Simulation summary

gas-phase reaction AlF2 → AlF + F by a collision-limit estimate on ωB97M(2)//PBE0-D3(BJ) (remark: not checked against measurements) -> log10 of the upper-bound first-order rate constant (s⁻¹) in the high-pressure limit at 200 °C -31.7, log10 of the upper-bound first-order rate constant (s⁻¹) in the high-pressure limit at 300 °C -23.4, log10 of the upper-bound first-order rate constant (s⁻¹) in the high-pressure limit at 400 °C -17.6